Crystal	Theory	Remark	Barrier for exchange with a surface atom [eV]
isolated Mo adatom on a pseudomorphic Ru monolayer on Ta(110)	DFT-PBEsol	not checked against measurements; the adatom is metastable, as it's lower once it enters or rearranges the surface; it may sink or react before it hops; the clean slab's structure differs between functionals; the added element's arrangement is assumed	0.573
isolated Ru adatom on Ir(110)	r²SCAN+rVV10	this method missed its lab check on barriers; functionals disagree on its spin; the slab's magnetism may be an artefact	1.128